Calculated properties

dissociation of adsorbed cyclo[CCHCH(O)CHCHCH] into cyclo[CCCH(O)CHCHCH]* and H* on Rh(211) by r2SCAN+rVV10//rev-vdW-DF2 (remark: the same calculation in rev-vdW-DF2 missed its lab check; the slab's lower magnetic state isn't used) -> intrinsic activation energy of the surface step, from the adsorbed reactant 0.26 eV
reaction RuCp2* → Ru(Cp)* + (Cp)* on Ru(0001) precovered with 10.1 O per nm², 1.59 nm² cell by rev-vdW-DF2 (remark: this method missed its lab check on clean surfaces' barriers; includes a transfer of charge that depends on the cell, and is probably overstated; DFT didn't follow the whole path) -> intrinsic activation energy of the surface step, from the adsorbed reactant 2.02 eV
SiCl(a) → Cl(a) + Si(a) dissociation step on the Si-terminated (112) facet of tetragonal MoSi<sub>2</sub> by optB88-vdW//rev-vdW-DF2 (remark: the same calculation in rev-vdW-DF2 missed its lab check; the surface itself rearranges; the saddle has no imaginary mode on a rigid slab; the saddle is mainly another motion than the bond's breaking) -> intrinsic activation energy of the surface step, from the adsorbed reactant 0.23 eV
elementary step *Ti(NH)I<sub>2</sub> → *Ti(HI)NI on the N/Ti-terminated (100) surface of TiN by rev-vdW-DF2 (remark: this method missed its lab check) -> intrinsic activation energy of the surface step, from the adsorbed reactant 2.83 eV
H atom transfer from adsorbed CH<sub>2</sub> to the Al-terminated Al<sub>3</sub>Ti(110) surface, leaving CH* by optB88-vdW//rev-vdW-DF2 (remark: the same calculation in rev-vdW-DF2 missed its lab check) -> intrinsic activation energy of the surface step, from the adsorbed reactant 0.65 eV
AlCl* → Al* + Cl* on Mo(111) by optB88-vdW//rev-vdW-DF2 (remark: the same calculation in rev-vdW-DF2 missed its lab check) -> intrinsic activation energy of the surface step, from the adsorbed reactant 0.09 eV, saddle-point energy with respect to the gaseous reactant -3.31 eV
SiIOH(ads) → OH(ads) + SiI(ads) on Mo<sub>3</sub>Si(110) with Si termination by optB88-vdW//rev-vdW-DF2 (remark: the same calculation in rev-vdW-DF2 missed its lab check) -> intrinsic activation energy of the surface step, from the adsorbed reactant 0.58 eV
the reaction SiF3N(CH3)2* → SiF2N(CH3)2* + F* on Si-terminated IrSi(011) (axes b < a < c) by RPBE//rev-vdW-DF2 (remark: the saddle is mainly another motion than the bond's breaking; the reactant is unbound in this method, so this means little) -> intrinsic activation energy of the surface step, from the adsorbed reactant 0.30 eV
Al(CH<sub>3</sub>)<sub>3</sub>I* fragmentation step giving Al(CH<sub>3</sub>)<sub>2</sub>I* + CH<sub>3</sub>* on an Cu(111) slab by RPBE//rev-vdW-DF2 (remark: an adsorbate has partly split) -> intrinsic activation energy of the surface step, from the adsorbed reactant 0.85 eV
the reaction CHCHCCHC* → CHCCCHC* + H* on Si-terminated C49-TiSi2(021) (axes a < c < b) by r2SCAN+rVV10//rev-vdW-DF2 (remark: the same calculation in rev-vdW-DF2 missed its lab check; the saddle has no imaginary mode on a rigid slab) -> intrinsic activation energy of the surface step, from the adsorbed reactant 2.01 eV
surface reaction CH<sub>3</sub>C(ads) → CH<sub>3</sub>(ads) + C(ads) on Ru/Si-terminated, CsCl-structured RuSi(110) by rev-vdW-DF2 (remark: this method missed its lab check) -> intrinsic activation energy of the surface step, from the adsorbed reactant 1.75 eV
decomposition of adsorbed Mo(HN(CH<sub>3</sub>)<sub>2</sub>)(NH<sub>2</sub>) to adsorbed Mo(NH<sub>2</sub>) and HN(CH<sub>3</sub>)<sub>2</sub> on the (001) surface of β-Mo<sub>2</sub>N terminated by molybdenum and nitrogen by r2SCAN+rVV10//rev-vdW-DF2 (remark: the same calculation in rev-vdW-DF2 missed its lab check) -> intrinsic activation energy of the surface step, from the adsorbed reactant 0.63 eV
reaction Ir(CH2CHCHCH2)(Cp)* → Ir(CH2CHCCH2)(Cp)* + H* on Ir(211) by rev-vdW-DF2 (remark: this method missed its lab check; the barrier may be far too high, as the path may not begin at the reactant's lowest pose) -> intrinsic activation energy of the surface step, from the adsorbed reactant 0.59 eV, saddle-point energy with respect to the gaseous reactant -3.87 eV
SiI<sub>3</sub>N(C(CH<sub>3</sub>)(NCH(CH<sub>3</sub>)<sub>2</sub>))(CH(CH<sub>3</sub>)<sub>2</sub>)* decomposition to SiI<sub>3</sub>* and iPr-amd* on CoSi(100) with Co/Si termination, iPr-amd: N,N'-diisopropylacetamidinate by optB88-vdW//rev-vdW-DF2 (remark: the same calculation in rev-vdW-DF2 missed its lab check; an adsorbate has partly split; a lower, chelated state may have been missed; only an estimate, as no saddle converged) -> intrinsic activation energy of the surface step, from the adsorbed reactant 1.90 eV
CHCO* fragmentation step giving CH* + CO* on an Pt(111) slab by rev-vdW-DF2 (remark: this method missed its lab check) -> intrinsic activation energy of the surface step, from the adsorbed reactant 0.75 eV
elementary step CH<sub>3</sub>OH* → CH<sub>3</sub>O* + H* at the Al/Ir-terminated (110) surface of IrAl by RPBE//rev-vdW-DF2 -> intrinsic activation energy of the surface step, from the adsorbed reactant 0.53 eV, saddle-point energy with respect to the gaseous reactant 0.28 eV